Calculated properties

Y3Se2SF3 (space group No. 155)
functional: GGA-PBEsol
polycrystalline longitudinal sound velocity: 5.565 km s⁻¹
transverse sound velocity v_t of the polycrystalline aggregate: 3.014 km s⁻¹
elastic Debye temperature θ_D: 387.2 K

LaNi3Zn2 (space group No. 65)
functional: HSE
calculated band-gap energy: 0.00 eV

L11 PtCu (space group No. 166), +4.5% (11-20) biaxial strain
functional: MEAM (force field)
lowest optical phonon frequency at Γ (imaginary shown as negative): 77.04 cm^-1

BaVAsO6 (space group P312)
functional: HSE
calculated direct band gap: 2.928 eV

BaPd2Ga (space group No. 166)
functional: DFT-LDA
DOS within ~0.2 eV of E_F: 0.454 states/eV per atom
average Fermi velocity: 5.111 10⁵ m/s

Ta4InGeN2 (space group P-6m2)
functional: r²SCAN
density: 13.32 g/cc
average nearest-neighbor distance ⟨d_NN⟩: 2.338 Å
lattice parameter a: 3.207 Å
c lattice constant: 13.15 Å
mean distance between the tantalum site and the 3 closest atoms: 2.170 Å

FeIr7 (space group No. 225)
functional: HSE
remark: not the ground state
near-E_F spin polarization: -1.94 %
Hill-averaged shear modulus G_H: 226.3 GPa
aggregate Young's modulus Y (VRH): 561.0 GPa
elastic tensor component C11: 587.6 GPa
elastic tensor component C12: 245.2 GPa
elastic tensor component C44: 272.7 GPa

SrRuGe3 (space group No. 107)
functional: HSE
DOS within ~0.2 eV of E_F: 0.457 states/eV per atom

InGa2AlAs4 (space group No. 156)
functional: r²SCAN
E_form: -0.45 eV per atom

Rh3Pd3Zn3In2Ga (space group Cmm2)
functional: DFT-LDA
calculated band-gap energy: 0.00 eV

La2Pd2GeAs (space group No. 187), under 2 GPa
functional: r²SCAN
remark: without LO-TO splitting
highest-frequency Γ mode without LO–TO splitting: 216 cm^-1

Al3Y (space group No. 221), same cell size and shape as Mg3Y
functional: HSE
DOS within ~0.2 eV of E_F: 0.577 states/eV per atom

LaRhCo2 (space group No. 166)
functional: r²SCAN
density: 7.784 g/cc
average nearest-neighbor distance ⟨d_NN⟩: 2.535 Å
lattice parameter a: 4.218 Å
c lattice constant: 14.94 Å
mean distance between the rhodium site and the 6 closest atoms: 2.453 Å

HfCrSi2C4 (space group P3m1), on the lattice of HfMoSi2C4
functional: PBEsol+DMFT
largest screened d-shell local moment in the paramagnetic phase: 1.472 μ_B
largest instantaneous d-electron local moment: 2.300 μ_B

CdHg3ZnTe5 (space group No. 160)
functional: PET-OMat-S (machine-learned potential)
E_form: -0.27 eV per atom

MoPAs (space group No. 36), -1.5% (001) biaxial strain
functional: MACE-MPA-0 (machine-learned potential)
cell volume per atom: 15.3 Å3/atom